Simulation summary

According to HISS, the (11-20) facet of Ca<sub>2</sub>NCl in P6<sub>3</sub>/mmc, no. 194 (slab thickness = 5.4 Å) has a calculated direct band gap of 1.847 eV. According to DFT-LDA, Pb<sub>7</sub>Se<sub>6</sub>Te in C2/m, no. 12 has a reciprocal of the direction-averaged inverse hole effective mass of 0.118 m_e. According to DFT (PBEsol), Be substituting for Fe in bcc Fe in Im-3m (1 in 32) has a mean density of states in a window of roughly ±0.4 eV centred on E<sub>F</sub> of 0.936 states/eV per atom, a degree of spin polarisation around E<sub>F</sub> of 30.55 %, a M<sub>tot</sub> per cell of 65.96 μB and a maximum spin magnetic moment on a single atom of 2.232 μB. According to hybrid DFT (HSE06), the point defect Zn<sub>Al</sub> (next to 8 Al and 4 W) in W<sub>2</sub>RuAl<sub>5</sub> in P4/mmm, no. 123 (1 in every 20 substituted) has a mean density of states in a window of roughly ±0.4 eV centred on E<sub>F</sub> of 0.422 states/eV per atom. According to HSE03, the point defect Ta<sub>V</sub> in Mg<sub>2</sub>VRh<sub>5</sub>B<sub>2</sub> in P4/mbm, no. 127 (1 in every 4 substituted) has a mean density of states in a window of roughly ±0.4 eV centred on E<sub>F</sub> of 0.248 states/eV per atom, a degree of spin polarisation around E<sub>F</sub> of 10.81 %, a M<sub>tot</sub> per cell of 4.343 μB and a maximum spin magnetic moment on a single atom of 1.861 μB. According to MS0, RuRh<sub>8</sub> in I4/mmm, no. 139 has a mean density of states in a window of roughly ±0.2 eV centred on E<sub>F</sub> of 0.967 states/eV per atom. According to LAK, SrCaGe in P4/nmm, no. 129 has an electron effective mass of 0.37 m_e. At the DFT (PBEsol) level, the (10-11) surface of CoAs2O6 in P-31m (9.1 Å film) (remark: not the ground state) shows a net spin moment of 0.33 μB/atom. At the rMS-RPBEl level, a neutral Ag-on-Hf antisite in HfPt6Ag in P4/mmm (32-atom cell, from the pure elements) (remark: doubtful: it includes the strain energy of another functional's geometry) shows an E<sub>f</sub> of 5.18 eV. At the DFT (PBEsol) level, the point defect As<sub>i</sub><sup>0</sup> in In<sub>7</sub>P<sub>2</sub>As<sub>2</sub>Sb<sub>3</sub> in I-4m2, no. 119 (28-atom simulation cell, with respect to the elemental phases) shows an E<sub>f</sub> of 1.99 eV. At the hybrid DFT (HSE06) level, Ba<sub>3</sub>SiO in I4/mcm, no. 140 shows a mean atomic volume of 30.6 A^3/atom. At the DFT-LDA level, the point defect V<sub>Ge</sub><sup>0</sup> (site 7 of 10) in Ge<sub>5</sub>Si<sub>2</sub> in Cm, no. 8 (calculated in a cell of 42 atoms) shows a maximum spin magnetic moment on a single atom of 0.000 μB. At the WC level, the (1 0 0) facet of Cu<sub>2</sub>InAlTe<sub>4</sub> in I-42m, no. 121 (slab thickness = 9.1 Å) (remark: doubtful: it includes the strain energy of another functional's geometry) shows a surface energy γ of 0.61 J/m2. According to hybrid DFT (HSE06), Pb substituting for V in Mg2VO4 in Fd-3m (1 in 4) has a M<sub>tot</sub> per cell of 2.109 μB and a maximum spin magnetic moment on a single atom of 0.949 μB. At the DFT (PBEsol) level, the point defect V<sub>Ge</sub><sup>0</sup> (site 3 of 3) in Ca<sub>2</sub>Cu<sub>3</sub>ZnGe<sub>4</sub> in P-4m2, no. 115 (30-atom simulation cell, with respect to the elemental phases) shows an E<sub>f</sub> of 2.07 eV. According to DFT (PBEsol), BaCaZn2Sn2 in Imm2 (remark: doubtful: the cell and its end members may not have kept one structure) has a ΔE<sub>mix</sub> vs. P63/mmc BaZnSn and P63/mmc CaZnSn of 29.34 meV/atom. According to HISS, the (0 1 0) facet of ordered AlAs<sub>0.5</sub>Sb<sub>0.5</sub> in Pmc2<sub>1</sub>, no. 26 (slab thickness = 7.2 Å) has a conduction band minimum below the vacuum level of 3.84 eV. According to r2SCAN+rVV10, a sheet of AuCoF6 in P-1 (2 layers) has a cleavage energy of 0.41 J/m2. At the DFT (PBEsol) level, the point defect Cd<sub>Tl</sub> (site 2 of 2) in Tl<sub>2</sub>InBiBr<sub>6</sub> in R3, no. 146 (1 in every 8 substituted) (remark: doubtful: the moment doesn't fit the electron count, so bands are partly filled on this k-mesh) shows a M<sub>tot</sub> per cell of 0.750 μB and a maximum spin magnetic moment on a single atom of 0.171 μB. At the DFT (PBEsol) level, Mg substituting for Ti in TiV3 in Fm-3m (1 in 8) shows a substitutional energy of 1.23 eV. At the DFT (r2SCAN) level, PtAu<sub>3</sub> in P4/mmm, no. 123 shows a mean atomic volume of 17.0 A^3/atom. At the PBEsol+SOC level, the point defect Sb<sub>Se</sub> in ordered MgSe<sub>0.5</sub>Te<sub>0.5</sub> in P4/mmm, no. 123 (doped with 6.25% antimony) (remark: doubtful: the moment doesn't fit the electron count, so bands are partly filled on this k-mesh) shows a M<sub>tot</sub> per cell of 0.758 μB, a maximum spin magnetic moment on a single atom of 0.155 μB and a magnitude of the largest atomic orbital magnetic moment of 0.012 μB. According to DFT (r2SCAN), the (10-10) facet of Ta<sub>3</sub>V<sub>3</sub>Rh<sub>2</sub> in R32, no. 155 (slab thickness = 8.0 Å) has a mean nearest-neighbour (NN) spacing of 2.528 angstrom, a separation of the film's two opposite outermost atomic planes of 6.702 angstrom and a shortest interatomic distance d<sub>min</sub> of 2.472 angstrom. At the DFT-LDA level, vanadium at the Sn position in ζ′-Au<sub>5</sub>Sn (1 in every 4 substituted) (remark: doubtful: the run may have ended in a false, metastable or unconverged electronic or spin state) shows a mean density of states in a window of roughly ±0.4 eV centred on E<sub>F</sub> of 0.507 states/eV per atom, a M<sub>tot</sub> per cell of 0.002 μB and a maximum spin magnetic moment on a single atom of 0.001 μB.